Ta6RhTe (space group Cmcm)
functional: DFT-PBEsol
bulk modulus: 164 GPa

Ta₃Ru₂O₁₀ (space group P2₁/c)
functional: DFT-r2SCAN
bulk modulus: 238 GPa

Ni3Th9O16 (space group P-3m1)
functional: DFT-r2SCAN
bulk modulus: 188 GPa

NiCoGeAs (space group Pmn2₁)
functional: DFT-r2SCAN
bulk modulus: 152 GPa